Formula, Theory, Remark, Thermochemical threshold energy at 0 K [eV]
gas-phase dissociative electron attachment e⁻ + Al(OEt)3 → Al(OEt)2⁻ + OEt, B2GP-PLYP-D3(BJ)//ωB97X-D3(BJ), not checked against measurements; a structure keeps a stray imaginary mode, 3.49
electron-impact fragmentation of TaH₂F₃ gas into the cation TaH₂F₂⁺ and the atomic anion F⁻, r²SCAN-D4//ωB97X-D3(BJ), not checked against measurements, 10.64